Within PET-OMat-S (machine-learned potential), Zr4Au4AlGa3 (P-43m, No. 215) (+2% uniaxial deformation along [001]) is found to have an elastic strain energy of 2.589 meV atom⁻¹ and an axial stress under uniaxial loading (tensile positive) of 1.971 GPa. Co5Al6 (Immm, No. 71) (+1.6% uniaxial deformation along [100]) was studied in PET-OMat-S (machine-learned potential), where its elastic strain energy equals 2.661 meV atom⁻¹ and its axial stress under uniaxial loading (tensile positive) equals 4.209 GPa. Within MACE-MPA-0+D3(BJ) (machine-learned potential), Ga4Se3S (Cm, No. 8) (under +1.5% shear between [010] and [100]) is found to have an elastic strain energy of 0.197 meV atom⁻¹ and a τ_shear of 0.174 GPa. ruthenium tetraoxide (C2/c, No. 15) (+2% (001) biaxial strain) was studied in r²SCAN+D3(BJ), where its elastic strain energy equals 0.731 meV atom⁻¹ and its average in-plane stress (σxx + σyy)/2 (tensile > 0) equals 0.613 GPa. WMo2S2Se2Te2 (P3m1, No. 156) (under biaxial strain of -3% in the (0001) plane, other dimensions fixed) was studied in PET-OMat-S+D3(BJ) (machine-learned potential), where its elastic strain energy equals 28.04 meV atom⁻¹ and its average in-plane stress (σxx + σyy)/2 (tensile > 0) equals -7.464 GPa. Within PET-OMat-S (machine-learned potential), MnIrCoAl (P4/nmm, No. 129) (+2.4% uniaxial deformation along [001]) is found to have an elastic strain energy of 2.955 meV atom⁻¹ and an axial stress under uniaxial loading (tensile positive) of 2.894 GPa. In3Al2PSb4 (Cm, No. 8) (under +3% shear between [010] and [001]) was studied in r²SCAN, where its elastic strain energy equals 2.157 meV atom⁻¹ and its τ_shear equals 0.755 GPa. Ti7W5 (Cmmm, No. 65) (+3% (001) biaxial strain) was studied in PET-MAD-S 1.6 (machine-learned potential), where its elastic strain energy equals 16.06 meV atom⁻¹ and its average in-plane stress (σxx + σyy)/2 (tensile > 0) equals 5.348 GPa. Ba3SrMg2Si4O14 (Cm, No. 8) (+1% uniaxial deformation along [010]) was studied in r²SCAN, where its elastic strain energy equals 0.519 meV atom⁻¹ and its axial stress under uniaxial loading (tensile positive) equals 1.297 GPa. Ge2STe (R3m, No. 160) (-1.5% (0001) biaxial strain) was studied in optB86b-vdW, where its elastic strain energy equals 3.451 meV atom⁻¹ and its average in-plane stress (σxx + σyy)/2 (tensile > 0) equals -1.544 GPa. fcc platinum (under uniaxial strain of -3.6% in the [001] direction, other dimensions fixed) was studied in GFN1-xTB (tight binding), where its elastic strain energy equals 13.10 meV atom⁻¹ and its axial stress under uniaxial loading (tensile positive) equals -7.559 GPa. Within GGA-PBEsol, Co3Pd5 (P4/mmm, No. 123) (under biaxial strain of +3% in the (001) plane, other dimensions fixed) is found to have an elastic strain energy of 30.38 meV atom⁻¹ and an average in-plane stress (σxx + σyy)/2 (tensile > 0) of 11.31 GPa. LaAlF6 (Fm-3m, No. 225) (+1% uniaxial deformation along [110]) was studied in r²SCAN, where its elastic strain energy equals 0.250 meV atom⁻¹ and its axial stress under uniaxial loading (tensile positive) equals 0.458 GPa. Sr3Sb2O8 (R-3m, No. 166) (+1% (0001) biaxial strain) was studied in PET-OMAD-S (machine-learned potential), where its elastic strain energy equals 1.029 meV atom⁻¹ and its average in-plane stress (σxx + σyy)/2 (tensile > 0) equals 1.044 GPa. Within r²SCAN, hexagonal lanthanum oxysulphide (P-3m1, No. 164) (-2% uniaxial deformation along [1-100]) is found to have an elastic strain energy of 3.199 meV atom⁻¹ and an axial stress under uniaxial loading (tensile positive) of -2.377 GPa. Within HSE, D019 WCo3 (under biaxial strain of +1.6% in the (10-10) plane, other dimensions fixed) (remark: doubtful) is found to have an elastic strain energy of 3.585 meV atom⁻¹ and an average in-plane stress (σxx + σyy)/2 (tensile > 0) of 0.583 GPa. NiAs-type baria (under biaxial strain of -2.4% in the (11-20) plane, other dimensions fixed) was studied in rigid-ion Morse (force field), where its elastic strain energy equals 10.89 meV atom⁻¹ and its average in-plane stress (σxx + σyy)/2 (tensile > 0) equals -3.656 GPa. Hg4STe3 (P-43m, No. 215) (under biaxial strain of +1.5% in the (001) plane, other dimensions fixed) was studied in SevenNet-l3i5+D3(BJ) (machine-learned potential), where its elastic strain energy equals 3.734 meV atom⁻¹ and its average in-plane stress (σxx + σyy)/2 (tensile > 0) equals 1.173 GPa. NaBaHgBi (F-43m) (+1% biaxial strain in the (111) plane) was studied in GGA-PBEsol, where its elastic strain energy equals 0.711 meV atom⁻¹ and its average in-plane stress (σxx + σyy)/2 (tensile > 0) equals 0.427 GPa. Within PET-OMat-S (machine-learned potential), wolframite-type indium orthotantalate (under biaxial strain of +1% in the (001) plane, other dimensions fixed) is found to have an elastic strain energy of 2.836 meV atom⁻¹ and an average in-plane stress (σxx + σyy)/2 (tensile > 0) of 3.535 GPa. Ag2VPO6 (C2/m, No. 12) (+2% (100) biaxial strain) was studied in PET-MAD-S 1.6 (machine-learned potential), where its elastic strain energy equals 5.733 meV atom⁻¹ and its average in-plane stress (σxx + σyy)/2 (tensile > 0) equals 3.644 GPa. Within r²SCAN, Rb2SiSb2 (Ibam) (+1% biaxial strain in the (010) plane, other dimensions held) is found to have an elastic strain energy of 1.162 meV atom⁻¹ and an average in-plane stress (σxx + σyy)/2 (tensile > 0) of 0.462 GPa. Within SevenNet-0+D3(BJ) (machine-learned potential), LiNO3 (R-3c) (+1.5% uniaxial strain along [1-100], other dimensions held) is found to have an elastic strain energy of 0.694 meV atom⁻¹ and an axial stress under uniaxial loading (tensile positive) of 1.503 GPa. Ti3VCrN5 (R3m, No. 160) (-1% (0001) biaxial strain) was studied in PET-OMat-S (machine-learned potential), where its elastic strain energy equals 2.448 meV atom⁻¹ and its average in-plane stress (σxx + σyy)/2 (tensile > 0) equals -4.150 GPa. sulfurous anhydride (Aea2, No. 41) (+2% uniaxial deformation along [010]) was studied in MACE-MPA-0+D3(BJ) (machine-learned potential), where its elastic strain energy equals 0.286 meV atom⁻¹ and its axial stress under uniaxial loading (tensile positive) equals 0.251 GPa. Within GGA-PBEsol, Cr3Ge (Pm-3n, No. 223) (under biaxial strain of -4.5% in the (111) plane, other dimensions fixed) is found to have an elastic strain energy of 103.1 meV atom⁻¹ and an average in-plane stress (σxx + σyy)/2 (tensile > 0) of -33.97 GPa. CdAl2SnO6 (P-3m1, No. 164) (+2% (0001) biaxial strain) was studied in MACE-MPA-0+D3(BJ) (machine-learned potential), where its elastic strain energy equals 2.677 meV atom⁻¹ and its average in-plane stress (σxx + σyy)/2 (tensile > 0) equals 1.288 GPa. Within r²SCAN, Sn4Ge2Se3Te3 (P2/m) (+1% biaxial strain in the (001) plane, other dimensions held) is found to have an elastic strain energy of 1.745 meV atom⁻¹ and an average in-plane stress (σxx + σyy)/2 (tensile > 0) of 1.082 GPa. Within GGA-PBEsol, α-niobium(IV) oxide (I41/a, No. 88) (under +2.4% shear between [001] and [110]) is found to have an elastic strain energy of 1.780 meV atom⁻¹ and a τ_shear of 2.027 GPa. Within MACE-MPA-0 (machine-learned potential), B5Al3PSb7 (Pmm2, No. 25) (-0.8% uniaxial deformation along [100]) is found to have an elastic strain energy of 0.385 meV atom⁻¹ and an axial stress under uniaxial loading (tensile positive) of -0.735 GPa. Within GGA-PBEsol, ZrNbSi2Bi2 (P4mm, No. 99) (+1.2% uniaxial deformation along [001]) is found to have an elastic strain energy of 1.192 meV atom⁻¹ and an axial stress under uniaxial loading (tensile positive) of 1.673 GPa. Within SevenNet-0 (machine-learned potential), BiVCl6 (R-3) (+2% uniaxial strain along [0001], other dimensions held) is found to have an elastic strain energy of 1.134 meV atom⁻¹ and an axial stress under uniaxial loading (tensile positive) of 0.632 GPa.